Computed values

With DFT (PBEsol), we obtain for Hg₃ZnSe₃Te in R3m an elastic constant C44 of 14.66 GPa, a highest zone-centre vibration of the computed cell of 193.8 cm⁻¹, a Poisson's ratio (Hill average) of 0.355, a longitudinal speed of sound in a polycrystal of 3.104 km/s, a transverse speed of sound in a polycrystal of 1.471 km/s and an elastic Debye temperature of 161.4 K.